First-principles data

MgTaAu2 (P4/mmm) by HSE → DOS within ~0.2 eV of E_F 0.467 states/eV per atom, mean carrier speed at the Fermi energy 7.680 10⁵ m/s
RhIn (P63/mmc), on the lattice of PdIn by PBEsol+DMFT → largest long-lived d-shell local moment in the paramagnetic state 0.111 Bohr magnetons, instantaneous d-shell moment (maximum over sites) 1.151 Bohr magnetons, mass enhancement m*/m 1.218
Al3GaS3Se3 (R3) by HLE16 → hole conductivity effective mass (directional harmonic mean) 0.812 m_e
ordered MgZn0.5Cd0.5SnO4 (Imm2) by GGA-PBEsol → K_0 139 GPa